Crystal & Space group & System & Theory & Remark & Calculated energy band gap [eV] & experiment \\
\hline
Si3Ge2Sn & I-4m2 & -3.6% uniaxial strain along [001], other dimensions held & HSE06 & - & 0.58 & - \\
CuHg$_2$AlSe$_4$ & #82 & on the lattice of CuHg2AlS4 & HSE06 & - & 1.30 & - \\
Cu$_2$ZnSiSe$_2$Te$_2$ & #42 & +2% uniaxial strain along [001], other dimensions held & LDA+U & - & 0.18 & - \\
RbHS & Cmcm & at 6 GPa & MS-PBEl & - & 3.74 & - \\
RhPtNiAl$_3$ & #156 & -3% biaxial strain in the (0001) plane & HISS & - & 0.00 & - \\
RbScO$_2$ & #194 & +2% uniaxial strain along [1-100] & HSE06 & - & 5.04 & - \\
TlPN$_2$ & #227 & on the lattice of CsPN2 & DD-PBE0 & - & 1.95 & - \\
InNi$_2$Sn & #123 & - & HSE06 & - & 0.00 & - \\
Y2Sc2Ge2N & I4/mmm & - & HSE06 & - & 0.00 & - \\
ordered Mg$_{0.5}$Cd$_{0.5}$S & #115 & -2.4% biaxial strain in the (001) plane & r2SCAN & - & 2.62 & - \\
Sb$_4$Se$_3$ & #62 & - & DD-RSH-CAM & - & 1.81 & - \\
ordered SbSeBr$_{0.25}$Cl$_{0.75}$ & #156 & - & r2SCAN0 & - & 2.22 & - \\
ordered Hf$_{0.5}$Zr$_{2.5}$Rh$_2$Cu & #107 & +4.5% biaxial strain in the (110) plane, other dimensions held & HSE06 & - & 0.00 & - \\
InB$_3$N$_4$ & #8 & - & evGW@r2SCAN & - & 1.91 & - \\
chalcopyrite AgAlSe$_2$ & - & - & TASK & - & 2.78 & band gap = 2.55 eV (chalcopyrite) \\
ordered Cd$_{0.25}$Zn$_{0.5}$Hg$_{0.25}$Se$_{0.25}$Te$_{0.75}$ & #8 & +2% biaxial strain in the (001) plane & r2SCAN & - & 0.74 & - \\
Si3C2 & Cm & -1.6% biaxial strain in the (001) plane & GFN1-xTB (tight binding) & - & 0.00 & - \\
SnAg$_2$BeTe$_4$ & I$\bar{4}$2m & +0.75% shear, axes [100] and [001] & HSE06 & doubtful & 0.36 & - \\
NaLi$_2$AcP$_2$ & #164 & - & r2SCAN & - & 1.24 & - \\
Ti$_3$Zn$_2$Ga & #123 & +1.5% biaxial strain in the (001) plane, other dimensions held & r2SCAN+SOC & - & 0.00 & - \\
Zr$_2$HgI$_2$Br$_2$ & #12 & - & r2SCAN & - & 0.64 & - \\
ordered Sc$_{0.25}$In$_{0.25}$Al$_{0.5}$N & #12 & - & TASK & - & 2.85 & - \\
LaLuAg$_2$Cu$_2$Zn$_6$ & #44 & - & HSEsol & - & 0.00 & - \\
CdLa$_2$PbO$_6$ & #146 & - & LDA & - & 1.83 & - \\